DFT results

r2SCAN+rVV10 gives the reaction SiHCl2* → SiHCl* + Cl* (decomposition of an adsorbed fragment; the group's Cl moves to a surface Ge atom that is three or more bonds from its site, and its Si atom bonds to a surface Ge atom that is two bonds from its site) at the two atoms of one dimer (Ge-SiHCl2 and Ge-H) on otherwise clean Ge(001)-2×1 (2.56 nm² cell) (remark: not checked against measurements; the reference surface relaxed to a lower form) a ΔE_rxn, product at the best site found of 0.01 eV.